Ga_Sn–V_S complex in free-standing monolayer 1T-SnS2 by r²SCAN+rVV10+SOC (remark: such values missed their lab check) => (0/1-) CTL above the VBM 1.81 eV, (0/1-) CTL below the CBM 0.14 eV, absolute (0/-1) transition level (vacuum level = 0) -5.30 eV
monoclinic ZrO2 (P21/c), Sc on Zr's site next to Ta on Zr's site, charge +1, spin 1/2, about C1 symmetry, nucleus: O with 3 Zr at 2.05 to 2.20 Å, 2.71 Å from the atom with the most spin by r²SCAN on HSE06 geometries (remark: in a test radical the isotropic part was over 25% off the all-electron value) => isotropic ¹⁷O HFCC -13.5 MHz, axial component of the ¹⁷O hyperfine tensor, (A∥ − A_iso)/2 -12.0 MHz
(100)-oriented Ni3Si surface (Pm-3m, cubic), L1_2 ordered, 17.3 Å slab (1×1, relaxed), cut at an interlayer gap of 1.73 Å, Ni-Si and Ni terminations, Ni-terminated face, Si atom at depth 1.61 Å from the top atom by r2SCAN meta-GGA (remark: r2SCAN probably overstates the clean faces' magnetism) => z − z_bulk (z along the outward surface normal) 0.05 Å, lateral displacement relative to the bulk-terminated position 0.00 Å, Bader charge 0.59 e, minimum Si-Ni distance 2.362 Å, on-site magnetic moment m 0.01 μ_B
the reaction Al(CH3CH(CH2)CH3)Cl* → AlCl* + CH3CH(CH2)CH3* on Al/Cu-terminated η2-CuAl(001) (axes b < c < a) by RPBE//rev-vdW-DF2 (remark: this method puts whole depositions too far uphill) => ΔE_rxn (species adsorbed separately) 0.19 eV
CoSi2 (Fm-3m, cubic), Sn on Si's site near Si on Co's site by DFT (PBEsol) (remark: not checked against measurements) => formation-energy difference from Sn_Co -0.39 eV
a-InGaZnO (In:Ga:Zn = 2:3:1), In atom (with a share of the trapped electrons; neighbours O at 2.17, 2.31 and 2.47 Å; nearest metal Ga at 2.87 Å; 1.45 Å from the defect) at an O vacancy with one H 2.0 Å away (charge -1; as H on metal; the missing O was bonded to 1 In and 2 Ga; the metals nearest to the vacant site are In at 1.5 Å, Ga at 2.0 Å, Ga at 2.6 Å, Zn at 3.3 Å and Ga at 3.4 Å) by HSE06 on r²SCAN geometries (remark: such values missed their lab check, which had only other elements; a learned potential made the glass; it may ionize in a larger cell; metals trap two of the electrons, and in HSE06 such forms are almost never as stable as charge +1; the sign means little, as η is near 1) => ¹¹⁵In C_Q 292 MHz, asymmetry parameter of the nuclear quadrupole interaction 0.99
Mg adatom on W(211) by r²SCAN+rVV10 (remark: this method missed its lab check on barriers; the program warned about an electronic state; the slab's magnetism may be an artefact) => activation energy for adatom hopping along the easiest direction 0.243 eV, activation energy for surface diffusion by hopping, second-lowest-barrier direction 1.143 eV
V_S+F near the h-BN/1L-MoS2 interface, d = 1.5 Å from interface 1 into ML MoS2 by r²SCAN+rVV10 (remark: one site in one model; includes a wider rearrangement of the stack; the same calculation in HSE06 missed its lab check) => (+1/0) charge transition level above the VBM of monolayer MoS2 1.07 eV
Ga2O3 in the amorphous phase, O atom (bonded to 3 Ga; 3.68 Å from the defect) (the lower in coupling of 2 such) at an O vacancy holding two H (charge 0; as two H on metals; the missing O was bonded to 3 Ga; nearest metals Ga at 1.9 Å, Ga at 2.2 Å, Ga at 2.6 Å, Ga at 2.7 Å and Ga at 2.9 Å) by LAK on r²SCAN geometries (remark: such values missed their lab check; a learned potential made the glass) => ¹⁷O C_Q 5.46 MHz
loss of H⁺ from [Au(C2O4)(H2O)]⁻ to give [Au(C2O4)(OH)]²⁻ in aqueous solution, ligand, in any protonation state: oxalate by PBE0-D3(BJ)/SMD//B3LYP-D4 with 12 explicit outer waters (remark: the same calculation in ωB97M-V/SMD missed its lab check; the method's mean absolute error on like measurements is 2.2 log units) => acidity constant pK_a at 25 °C 7.5
Ni_W with adjacent adsorbed H in monolayer 2H-WS2 without substrate by HSE06 hybrid DFT (remark: not checked against measurements) => pairing energy for neutral pair from neutral constituents (positive means attraction) 2.43 eV
breakdown of Mo(C6H6)2 already adsorbed on molybdenum (321) into Mo(C6H6)* and C6H6* by harmonic transition-state theory on RPBE//rev-vdW-DF2 (remark: close to its periodic image, so may depend on the cell's size; the barrier may be too low, as DFT didn't follow the whole path; DFT didn't follow the whole path; an earlier saddle may be higher) => log10 of the reaction probability per gas-surface collision at 300 °C 0.0
interstitial H near the HfO2/Ga-terminated GaAs(001) interface, 2.5 Å into the GaAs from interface 2, the lower cation-terminated (001) face of GaAs against HfO2, bonded to 1 As at charge +1, bonded to 1 Ga at charge -1 by TASK (remark: one site in one model; the same calculation in HSE06 missed its lab check) => Et − Ev (+1/-1), GaAs 0.64 eV
Al (Fm-3m), Br trapped at a vacancy, vacancies in equilibrium, under 1 bar of Br2, if no compound forms by RPBE on rescaled r²SCAN geometries (remark: not checked against measurements) => log₁₀ ceq (dissolved Br atoms per host atom, T = 100 °C) -32.8, log₁₀ ceq (dissolved Br atoms per host atom, T = 400 °C) -19.9, log₁₀ ceq (dissolved Br atoms per host atom, T = 800 °C) -13.8
wurtzite ZnO (P6_3mc, hexagonal), Pd(Zn), charge +2, spin 1, about C3v symmetry, nucleus: O with 3 Zn at 2.00 to 2.01 Å and 1 Pd at 2.01 Å, 2.01 Å from the atom with the most spin by r²SCAN on HSE06 geometries (remark: in a test radical the isotropic part was over 25% off the all-electron value) => isotropic ¹⁷O HFCC -0.04 MHz, axial component of the ¹⁷O hyperfine tensor, (A∥ − A_iso)/2 1.57 MHz
an antiparallel bilayer of GaSe-type AlSe on ZrS2 with its upper layer shifted 5/6 of the cell's long diagonal from AbC CbbC stacking, sites lettered from the bottom, anions in capitals, strained to a common lattice, AbC AccA is at 1/3 by r²SCAN+rVV10 (remark: not checked against measurements) => energy relative to AbC AccA stacking 43.43 meV per unit cell, interlayer spacing d (between the facing atomic planes) 3.524 Å, potential step (top vacuum minus bottom vacuum) 116.7 mV
W(CO)6 adsorbed on GaN(0001) with NH2 on 3/4 of the top Ga atoms and NH3 on the remaining 1/4, non-dissociative adsorption, θ = 0.95 nm⁻² by r²SCAN+rVV10 (remark: the slab has an unscreened polarization field) => closest-contact distance between adsorbate O and surface H atoms not bonded to each other 2.57 Å
substitutional Mg_Ti at the coincidence-site interface of C54-structure TiSi2(001) with 3C-SiC(111) terminated by Si, 0.59 nm² per solute atom, 3:7 coincidence of surface unit cells, 10.7° in-plane rotation, strain in SiC of 1.6% and 1%, a-axis shortest and c-axis longest by r2SCAN meta-GGA (remark: not checked against measurements; an idealized interface, with no sites tried inside the SiC; includes a transfer of charge that parted faces wouldn't have) => ΔE_seg (substitutional site in bulk TiSi2 → SiC fracture surface, < 0 if bound) -2.21 eV
layered hexagonal Zn0.67Mg0.33O with Y donors on 12.5% of the cation sublattice and compensating metal-site vacancies on 6.25% of it, flat layers imposed, cell and ions relaxed to zero stress, single Zn23Mg16Y6O48 SQS cell by r²SCAN+rVV10 (remark: not checked against measurements) => a-axis lattice parameter 3.506 Å, unit-cell dimension along the c axis 4.414 Å
N2O adsorbed on Rh(111) precovered with 1.9 acac per nm², 1.57 nm² cell, acac: acetylacetonate by RPBE//rev-vdW-DF2 (remark: the same calculation in rev-vdW-DF2 missed its lab check on clean surfaces; the clean surface's cell may differ in width) => ΔΔE_ads vs. clean surface (positive = weaker binding) 0.19 eV
amorphous InGaZnO4 quenched at 3 K/ps, O atom (bonded to 2 In, 1 Ga and 1 Zn at 1.90 to 2.15 Å), defect-free, melt-quenched sample 6 by r²SCAN with semicore states (remark: such values missed their lab check; a learned potential made the glass) => ¹⁷O C_Q -2.05 MHz
AbC AcB-stacked SnSSe on HfSe2, with SnSSe ordered Se-Sn-S from the bottom, stacking listed bottom to top, anions in uppercase, layers strained to a common in-plane lattice constant by rev-vdW-DF2 (remark: not checked against measurements) => potential step (top vacuum minus bottom vacuum) -292.9 mV, interlayer shear mode (SM) frequency for rigid layers 15.4 cm-1, interlayer breathing frequency ωLB in the rigid-layer model 29.1 cm-1
the reaction AlH2(EtCp)* → AlH(EtCp)* + H* on Al/Ru-terminated RuAl(110) by optB88-vdW//rev-vdW-DF2 (remark: the same calculation in rev-vdW-DF2 missed its lab check; the top lies below the separated reactants or products) => transition-state energy referenced to the vapor-phase reactant -4.11 eV
Ge(111) with one H on each top Ge atom, etch step (*Ge)3GeCl + H2O(g) → (*Ge)2GeCl(OH) + *GeH (H2O breaking the Ge-Ge back bond), 1.25 nm² surface cell by r²SCAN+rVV10 => zero-point vibrational energy correction to the barrier from the adsorbed state -0.13 eV, ΔZPE of the transition state relative to the separated reactants -0.07 eV, ZPE correction to the adsorption energy before reaction 0.05 eV, ZPVE correction to ΔE_rxn (product relative to separated reactants) 0.00 eV